First-principles data

Q: What does HISS give for SrMgAg2In2 (space group P-3m1)?
A: The electronic DOS in a window of about ±0.2 eV centered on the Fermi energy is 0.356 states/eV per atom.

Task: estimate the r2SCAN+D3(BJ) result for Ca4CdAs (space group P4/mmm, #123).
Answer: electronic DOS in a window of about ±0.2 eV centered on the Fermi energy 0.414 states/eV per atom

Task: estimate the MS-PBEl result for Si2CGe (space group P-4m2, #115) (at p = 2.5 GPa).
Answer: electronic DOS in a window of about ±0.2 eV centered on the Fermi energy 0.149 states/eV per atom

Task: estimate the HISS+SOC result for Ag2Pd3Zn (space group P4/mmm, #123).
Answer: electronic DOS in a window of about ±0.2 eV centered on the Fermi energy 0.188 states/eV per atom

Q: What does mBEEF give for HfCuGe (space group P63/mmc)?
A: The electronic DOS in a window of about ±0.2 eV centered on the Fermi energy is 0.313 states/eV per atom.

Task: estimate the r2SCAN result for ordered Ba0.5Sr0.5Mg2 (space group F-43m, #216).
Answer: electronic DOS in a window of about ±0.2 eV centered on the Fermi energy 0.855 states/eV per atom, polarization-averaged intraband plasma energy 3.837 eV and orientationally averaged ρλ figure of merit 16.18 10⁻¹⁶ Ω m²

Q: What does revTPSS give for rutile-type iridium(IV) oxide (uniaxially strained by +2% along [100], zero transverse strain)?
A: The electronic DOS in a window of about ±0.2 eV centered on the Fermi energy is 0.518 states/eV per atom, the strain energy Es is 3.752 meV atom⁻¹ and the uniaxial stress σ (positive in tension) is 6.129 GPa.

Q: What does r2SCAN give for InGe (space group P4/mmm, #123)?
A: The electronic DOS in a window of about ±0.2 eV centered on the Fermi energy is 0.466 states/eV per atom and the average vF is 12.67 10⁵ m/s.

Q: What does TM give for ZrHf3CN3 (space group Amm2, #38)?
A: The electronic DOS in a window of about ±0.2 eV centered on the Fermi energy is 0.261 states/eV per atom.

Q: What does HSE06 give for Si5C2Ge3 (space group R3m) (at 8 GPa)?
A: The electronic DOS in a window of about ±0.2 eV centered on the Fermi energy is 0.107 states/eV per atom.

Q: What does LDA give for YTi2Al6 (space group P6/mmm, #191)?
A: The electronic DOS in a window of about ±0.2 eV centered on the Fermi energy is 0.506 states/eV per atom.

Q: What does r2SCAN+D3(BJ)+SOC give for NbMoN2 (space group Pmc21)?
A: The electronic DOS in a window of about ±0.2 eV centered on the Fermi energy is 0.394 states/eV per atom.

Q: What does LDA give for Zr2Cu4ZnAl (space group P-3m1, #164) (same cell size and shape as Zr2Ni4ZnAl)?
A: The electronic DOS in a window of about ±0.2 eV centered on the Fermi energy is 0.496 states/eV per atom.

Q: What does HSE06 give for Y3Au2Ga (space group P4/mmm, #123)?
A: The electronic DOS in a window of about ±0.2 eV centered on the Fermi energy is 0.416 states/eV per atom.

Task: estimate the LDA+U+SOC result for SrAg2Zn2 (space group I4/mmm, #139).
Answer: electronic DOS in a window of about ±0.2 eV centered on the Fermi energy 0.447 states/eV per atom

Task: estimate the rMS-RPBEl result for SnTi3CGe3 (space group P3m1, #156).
Answer: electronic DOS in a window of about ±0.2 eV centered on the Fermi energy 0.646 states/eV per atom

Task: estimate the HSE06 result for Ti6PtAg (space group Pm-3, #200) (remark: doubtful: the average over energy may be far from the value at the Fermi level itself, and can even change the other way).
Answer: electronic DOS in a window of about ±0.2 eV centered on the Fermi energy 0.712 states/eV per atom

Task: estimate the rSCAN result for PtCd2 (space group Cmcm, #63).
Answer: electronic DOS in a window of about ±0.2 eV centered on the Fermi energy 0.321 states/eV per atom

Task: estimate the r2SCAN result for SrLiIn4Pd2 (space group Immm, #71).
Answer: electronic DOS in a window of about ±0.2 eV centered on the Fermi energy 0.405 states/eV per atom

Q: What does GW (G0W0@PBEsol) give for B2 ruthenium monosilicide?
A: The electronic DOS in a window of about ±0.2 eV centered on the Fermi energy is 0.143 states/eV per atom.

Task: estimate the optB88-vdW result for MgSn5 (space group P-62m) (+2.25% uniaxial strain along [0001], other dimensions held).
Answer: electronic DOS in a window of about ±0.2 eV centered on the Fermi energy 0.542 states/eV per atom and uniaxial stress σ (positive in tension) 1.219 GPa

Task: estimate the PBEsol result for BSi2As (space group I-42d, #122) (same cell size and shape as BSi2P).
Answer: electronic DOS in a window of about ±0.2 eV centered on the Fermi energy 0.053 states/eV per atom

Task: estimate the N12 result for CaLaZn4 (space group F-43m, #216).
Answer: electronic DOS in a window of about ±0.2 eV centered on the Fermi energy 0.548 states/eV per atom

Q: What does LDA (VWN) give for NiB (nickel monoboride) (space group Cmcm, #63) (+3% shear deformation between [010] and [100])?
A: The electronic DOS in a window of about ±0.2 eV centered on the Fermi energy is 0.290 states/eV per atom and the average vF is 4.448 10⁵ m/s.